Computed values

crystal	symmetry	theory	result
Cs4Sm3TmSe8	R-3m	r2SCAN+rVV10 shifted to the HSE06 gap	refractive index at 589 nm (across c) 2.49; refractive index at 589 nm (along c) 2.37
Ag2HfTe3	P21/m	r2SCAN+rVV10	bulk over shear modulus 1.71; longitudinal sound speed 2.41 km/s; transverse sound speed 1.38 km/s; mean sound speed 1.54 km/s; Debye temperature 150 K; minimum lattice thermal conductivity 0.31 W/(m K)
Ba3Bi2WO9	P-3c1	r2SCAN shifted to the HSE06 gap + spin-orbit coupling	refractive index at long wavelengths 2.38; electronic permittivity 5.64; refractive index at 589 nm 2.67; birefringence at long wavelengths 0.048; birefringence at 589 nm 0.088; onset of direct absorption at 1 per μm 2.07 eV
AcPdSbH	P3m1	DFT-r2SCAN	plasma frequency 3.88 eV; rms Fermi velocity 7.10 ×10⁵ m/s; resistivity times mean free path 23.8 ×10⁻¹⁶ Ω m²; lowest plasma frequency 3.12 eV; highest plasma frequency 5.06 eV; resistivity times mean free path along best axis 14.2 ×10⁻¹⁶ Ω m²
HgBeSe2	I-42d	DFT-r2SCAN	electron mass (in the ab plane) 0.15 m_e; electron mass (along c) 0.19 m_e
Li6Ge2O7	P21/c	DFT-r2SCAN	bulk modulus 82 GPa
Ho8CoIn3	P63mc	DFT-r2SCAN	states at the Fermi level per eV per atom of its element (Ho 5d) 0.078; states at the Fermi level per eV per atom of its element (Co 3d) 0.044; states at the Fermi level per eV per atom of its element (In 5s) 0.003; states at the Fermi level per eV per atom of its element (In 5p) 0.040
ordered SiSe0.5S1.5	Cm	r2SCAN+rVV10	mean Bader basin volume (Si) 6.3 Å³; mean Bader basin volume (Se) 37.4 Å³; mean Bader basin volume (S) 34.1 Å³